Calculated properties

SrCu2S2 (Pnma), (210)-oriented surface, Cu termination above Cu and Sr
functional: r²SCAN
mean in-plane tensile surface stress: 0.5 N/m